When Co$_2$MnO$_5$(OH) (Pnma) is calculated with HSE06, the calculated smallest direct gap is 1.34 eV.
When ReCN (P-6m2) is calculated with r²SCAN, the modulus of rigidity (G) is 233 GPa and the modulus of elasticity is 582 GPa.
When Mn$_2$Ta$_9$S$_6$ (P-62m) is calculated with r²SCAN+rVV10, the net spin moment is 0.00 Bohr magnetons per atom.
We ran r²SCAN on D022 MoNi3 (I4/mmm) and found that its calculated band gap is 0.00 eV.
When MgTi$_3$O$_6$ (R-3) is calculated with r²SCAN, the heat of formation is -3.19 eV/atom.
We ran r²SCAN on Ca3WInAs5 (P63/m) and found that its mass per unit volume is 5.17 g/cm3, its E$_{compound}$ − E$_{competing}$ phases is 175 meV atom⁻¹, its cohesive energy E$_c$ is 3.80 eV/atom and its Fermi-level density of states is 0.12 per eV per atom.
When orthorhombic NbO(PO$_4$) (Pnma) is calculated with r²SCAN, the mass per unit volume is 3.31 g/cm3, the E$_{compound}$ − E$_{competing}$ phases is -37 meV atom⁻¹ and the cohesive energy E$_c$ is 6.10 eV/atom.
When Mg$_2$Ti$_3$O$_8$ (R-3m) is calculated with HSE06, the atomic volume is 11.6 Å³/atom.
When Cs$_2$S (Fm-3m) is calculated with AFQMC on cohesion (against r²SCAN), the ΔE$_{coh}$ (AFQMC − DFT) is 0.07 eV/atom.
We ran r²SCAN on a (211)-oriented surface of Fe$_2$CoNi (Fm-3m) and found that its work function is 4.29 eV.
When Ag$_2$SnTe$_3$ (Immm) is calculated with r²SCAN+rVV10, the bulk modulus B$_0$ is 63 GPa.
When Mn$_3$AlO$_6$ (Ia-3) is calculated with r²SCAN+U, the heat of formation is -2.37 eV/atom.
We ran r²SCAN on In$_2$C (P-3m1) and found that its atomic volume is 17.8 Å³/atom.
We ran r²SCAN on Na$_2$Mn$_2$GeTe$_5$ (Pnma) and found that its heat of formation is -0.56 eV/atom.
We ran r²SCAN on Rb2GeF6 (Immm) and found that its bulk modulus B$_0$ is 20 GPa.
We ran r²SCAN on Sr$_9$Mo$_7$O$_{24}$ (R-3) and found that its bulk modulus B$_0$ is 161 GPa.